TASK gives a Si dangling bond (backed by three Si, a model of the Pb1 centre) with B in place of the Si near the interface of Si(001) surface covered with SiO2 (located in Si, interface 2 at a distance of 0.7 Å) (remark: one site in one model; shallow levels aren't counted) a stable charge with the Fermi level at the VBM of Si of 0.00 e and a stable charge with the Fermi level at the CBM of Si of -1 e.
r2SCAN predicts that a vacant O site with N introduced at the defect near the boundary between HfO2 and (001)-oriented Si (0.3 Å into the amorphous HfO2 from interface 1, the upper (001) face of Si against HfO2) (remark: one site in one model; shallow levels aren't counted; includes a wider rearrangement of the stack) has a stable charge with the Fermi level at the VBM of Si of 1 e and a stable charge with the Fermi level at the CBM of Si of -1 e.
r2SCAN gives a Si dangling bond (backed by three Si) near the interface of HfO2/SiO2 on Si(001) (0.6 Å into the Si from interface 1, the upper (001) face of Si against SiO2) (remark: one site in one model; shallow levels aren't counted) a stable charge with the Fermi level at the VBM of Si of 0.00 e and a stable charge with the Fermi level at the CBM of Si of -1 e.